Calculated properties

Formula & Symmetry & Case & experimental value & Theory & Remark & Result \\
\hline
Sc₄PSe₃ & Cmmm, No. 65 & - & - & DFT (r2SCAN) & - & bulk modulus B_0 89 GPa \\
sarcopside-type Ni₃(PO₄)₂(100) slab & P2₁/c, No. 14 & - & - & r2SCAN+U & - & surface energy 0.6 J m-2 \\
Y₈P₃S₄ & C2/m, No. 12 & - & - & DFT (r2SCAN) & - & E_form -2.0 eV/atom \\
SrLaNiRuO₆(011) slab & Pc, No. 7 & - & - & DFT (r2SCAN) & may be polar & surface energy 1.3 J m-2 \\
Ba2O & P4/nmm & - & - & r2SCAN, with independent particles & - & extinction coefficient κ of the film at a wavelength of 365 nm 0.49; film refractive index at 365 nm 0.95 \\
ZnInAsTe & R3m, No. 160 & temperature: 750, phases: crystal & - & DFT (r2SCAN) & - & mean atomic volume of the crystalline phase from first-principles MD at 750 K 29.18 Å³/atom \\
HfMoO₄ & Cmmm, No. 65 & - & - & DFT (r2SCAN) & without scattering by electrons or spins & a-axis lattice thermal conductivity at 600 K (r2SCAN, phonon BTE) 7.16 W/m-K; r2SCAN lattice thermal conductivity κ_L in the b direction at 600 K from the phonon Boltzmann equation 5.27 W/m-K; κ_ph ∥ c (600 K, BTE, r2SCAN) 11.09 W/m-K; κ_L (avg., isotopically pure, 600 K, r2SCAN-BTE) 7.89 W/m-K; largest eigenvalue of κ_lat (r2SCAN, phonon BTE, T = 600 K) 11.09 W/m-K \\
Cd₂Si₂AsP₃ & C2, No. 5 & - & - & strained cells' levels (r2SCAN, without spin-orbit coupling) & - & hole deformation potential 0.9 eV \\
Cu₂MgGeSe₄ & I-42m, No. 121 & - & - & DFT (r2SCAN) & - & volume per atom 23 Å³/atom \\
Cu2Al2SeS3 & C2 & carriers: holes, per-atom: 0.1 & - & DFT-PBEsol & - & superconducting critical temperature T_c at a hole concentration of 0.1 per atom 0.0 K; critical temperature for superconductivity in anisotropic theory under p-type doping of 0.1 holes per atom 0.0 K; electron-phonon coupling strength at a hole concentration of 0.1 per atom 0.29; ħω_log at a doping level of 0.1 holes per atom 16.1 meV \\
BaCo₂P₂ & I4/mmm, No. 139 & - & - & r2SCAN+rVV10 & - & E_form -0.9 eV/atom \\
PrGeH & Cmcm, No. 63 & - & - & DFT (r2SCAN) & - & volume per atom 18 Å³/atom \\
Ca₂Mn₃O₈ & C2/m, No. 12 & - & - & Boltzmann equation in r2SCAN+U & without scattering by spins & κ_L,max/κ_L,min (r2SCAN+U, 300 K) 1.7; lattice thermal conductivity κ_l along the lowest-conductivity direction, calculated with r²SCAN+U at 300 K 12.48 W/m-K; average lattice thermal conductivity at 300 K from the Boltzmann transport equation with r2SCAN+U 17.45 W/m-K \\
Ag₂HgSnTeS₃ & Cm, No. 8 & - & - & HSEsol & - & calculated lowest direct bandgap 0.61 eV; mass per unit volume 6.12 g/cm3; decomposition energy (negative if stable) 29 meV per atom \\
BaGeTeO₆ & P-6c2, No. 188 & - & - & the Bethe-Salpeter equation (on r2SCAN's bands) & - & BSE-calculated electron–hole binding energy of the lowest-lying spin-singlet exciton 1.025 eV; ΔE_ST 285.1 meV; oscillator strength of the first bright exciton along its strongest polarization direction 0.7 per nm³; total oscillator strength density of the lowest-lying bright exciton 0.46 per nm³; energy of the first non-dark singlet exciton relative to the lowest singlet 10 meV; E(first bright exciton) − E(S_1) 460 meV \\
Sc₃AuN & Imma, No. 74 & - & - & DFT (r2SCAN) & - & E_form -1.3 eV/atom \\
Y2MgCu2 & P4/mbm & - & - & r2SCAN, from the Fermi surface & - & average plasma frequency 4.02 eV \\
CdZnPb₂As₄ & I-4, No. 82 & - & - & r2SCAN+rVV10 & - & bulk modulus B_0 55 GPa \\
SmCu₂Ge₂ & I4/mmm, No. 139 & - & - & r2SCAN, from the optical spectrum & - & plasma frequency of the conduction electrons 5.12 eV \\
Y4In4O11 & P1 & - & - & AMSET without the carriers' screening of phonons (r2SCAN's bands fitted to HSE06's, with spin-orbit coupling) & - & POP share of the total electron scattering rate at 900 K (pure crystal) 95 %; AMSET n-type PF_best/PF_worst at 900 K and the optimal doping for the best axis 133.3; maximum n-type power factor along the best axis at 900 K (AMSET) 8.1 μW/(cm K²); electrical conductivity σ calculated with AMSET for 10¹⁹ cm⁻³ electron doping at 900 K 3 S/cm; AMSET-calculated mobility at 900 K for an electron concentration of 10¹⁹ cm⁻³ 2 cm²/(V s) \\
pyrochlore La₂Ti₂O₇ & Fd-3m, No. 227 & - & - & DFT (r2SCAN) & - & magnetic moment per atom 0.0 μ_B/atom \\
Rh3CuAl2 & P4/mmm & - & - & DFT (r2SCAN) & - & E_form -0.8 eV/atom \\
MgTi₂O₄ & I4₁/a, No. 88 & - & MgTi2O4 (spinel, Fd-3m): density 4.05 g/cm³ (pycnometry) & r2SCAN+U & - & mass per unit volume 3.89 g/cm3; decomposition energy (negative if stable) -13 meV per atom \\
Zr₃GeO₈ & I-42m, No. 121 & temperature: 300, grain: 1 & - & Boltzmann equation in r2SCAN & - & average κ_L at 300 K (BTE, r2SCAN) 4.61 W/m-K; smallest principal value of the lattice thermal conductivity tensor at 300 K from the Boltzmann transport equation with r²SCAN 3.95 W/m-K; max-to-min anisotropy ratio of the phonon thermal conductivity at 300 K from r²SCAN BTE calculations 1.25; mean relative phonon linewidth at 300 K (BTE, r2SCAN) 2.33 %; relative coherence contribution to the lattice thermal conductivity at 300 K (BTE, r2SCAN) 10.81 %; κ_l,avg at T = 300 K and grain size d = 1 nm from r²SCAN Boltzmann transport calculations 1.14 W/m-K \\